Simulation summary

W3MoSe6Te2 (#156) (+1.5% biaxial strain in the (0001) plane, other dimensions held) was studied in LDA, where its electron effective mass m* equals 0.58 m_0.